| Compound | Symmetry | lab value | Functional | Calculated VBM–CBM gap [eV] |
|---|---|---|---|---|
| CuRuTaO6 | Pc | - | r²SCAN+U | 0.89 |
| Cs2PdCrS4 | Fddd | - | hybrid DFT (HSE06) | 1.09 |
| La6Sb2PTe3 | C2/m | - | r²SCAN+rVV10 | 0.00 |
| palladium monotelluride (PdTe) | Fm-3m | PdTe (NiAs type, P63/mmc): band gap 0 eV (a metal, no gap) | DFT (r2SCAN) | 0.00 |
| C14H11N3O2 | P-1 | - | hybrid DFT (HSE06) | 2.94 |
| ZnInSnCl5 | C2/c | - | hybrid DFT (HSE06) | 3.77 |
| ordered CsBr0.25Cl0.75 | Pm-3m | - | hybrid DFT (HSE06) | 5.87 |
| Na3Sr3SbP2 | P-62m | - | hybrid DFT (HSE06) | 1.56 |
| MgIn4Bi3 | P-1 | - | hybrid DFT (HSE06) | 0.00 |
| RbCuCrTe2S | P21/m | - | hybrid DFT (HSE06) | 0.00 |
| Li2YNpO6 | R-3 | - | hybrid DFT (HSE06) | 3.15 |
| Rb4SrMn3F12 | Im-3m | - | hybrid DFT (HSE06) | 4.98 |